Calculated properties

At the transition-state theory on optB88-vdW//r2SCAN+rVV10 (no better than guessing on published processes) level, the initial uptake of tricarbonyl(1,3-cyclohexadiene)ruthenium with no inhibitor on Ru(0001) (clean) vs. a-SiO2 (4.1 OH nm⁻²) (precursor at 10 Pa) (remark: r2SCAN+rVV10 missed its lab check on sticking probabilities; first steps on ideal surfaces, not a film's selectivity; one patch of a glass that a learned potential made; the limits are for a further step that takes 1 s or no time; the slab has a lower form; this approach missed its lab check on selectivity; uptake on Ru(0001) may be too high; uptake on SiO2 may be too low) shows a lower limit of log10 of the uptake rate on Ru(0001) over that on SiO2 (150 °C) of 1.5, a lower limit of log10 of the uptake rate on Ru(0001) over that on SiO2 (250 °C) of 2.3, a lower limit of log10 of the uptake rate on Ru(0001) over that on SiO2 (350 °C) of 2.8, a upper limit of log10 of the uptake rate on Ru(0001) over that on SiO2 (150 °C) of 10.0, a upper limit of log10 of the uptake rate on Ru(0001) over that on SiO2 (250 °C) of 10.7 and a upper limit of log10 of the uptake rate on Ru(0001) over that on SiO2 (350 °C) of 9.7.